First-principles data

The reaction O-H* + HfCl4 → O-HfCl3* + HCl at a full inhibitor layer of dichlorodimethylsilane (bound by SiMe2Cl2 + H* → SiC2H6Cl* + HCl; 2.8 per nm²), less one molecule per cell, on amorphous SiO2 surface with an OH density of 4.1 nm⁻² (surface cell area 1.45 nm², p = 10 Pa) was studied in transition-state theory on ωB97M-V//r²SCAN+rVV10 (remark: not checked against measurements; one patch of a glass that a learned potential made; the slab has a lower form; with estimated vibrations), where its activation energy for reaction out of the adsorbed state from the Arrhenius equation at 250 °C equals 0.78 eV, its lg(k/s⁻¹) for the reaction starting from the adsorbed state, 250 °C equals 5.6, its decadic logarithm of the reverse reaction rate constant, k in s⁻¹, at 250 °C equals 10.9 and its lg of the reactive collision probability at the surface at 250 °C equals -2.4.